Computed values

According to HSE06, the (100) surface of BaBiS2F in P4/nmm (6.3 Å film) has a calculated direct gap Eg,dir of 0.912 eV.